First-principles data

Within r2SCAN, a (11-20) slab of phenacite-type Ge₃N₄ is found to have an E_vac − E_VBM of 5.44 eV.
Gd₃Y₅O₁₂ (R-3) was studied in r2SCAN, where its heat of formation equals -3.81 eV/atom.